## monoclinic WSeBr4 (space group Cc)
DFT (r2SCAN) results
density: 4.76 g/cm³
energy above competing phases: -3 meV/atom
cohesive energy: 3.18 eV/atom

## cubic Cs2PtI6 (cesium hexaiodoplatinate) (space group Fm-3m)
r²SCAN+rVV10 results
density: 5.58 g/cm³
energy above competing phases: -77 meV/atom
cohesive energy: 2.79 eV/atom

## rhombohedral GST124
r²SCAN+D4 results
density: 6.24 g/cm³
energy above competing phases: 7 meV/atom
experiment: density 6.467 g/cm³ (stable, layered, calculated from lattice parameters)

## tetragonal PdPtAgHg (space group I4/mmm)
DFT (r2SCAN) results
density: 15.13 g/cm³
cohesive energy: 3.38 eV/atom
states at Fermi level: 0.338 per eV per atom